First-principles data

Crystal  Symmetry  Case  Method  Calculated band gap [eV]  expt.
In₂O₃  P3₁21  (0001) surface plane, film thickness 9.8 Å  HSE06+D3(BJ)  1.78  bulk In2O3 (Ia-3): band gap = 2.8 eV (indirect)
Bi₃SbS₂Te₄  Cm  two-dimensional structure, 1 monolayer  rev-vdW-DF2  0.92  -
CdGeN₂  -  (112̄0)-oriented slab, thickness: approx. 8 Å, indexing: ordered cell, substitution: Hg for outermost Cd  DFT (LDA)  0.33  -
Cd₃Se₂Te  P6₃mc  (101̄0) surface plane, film thickness 7.6 Å  HSE06@PBE  1.76  -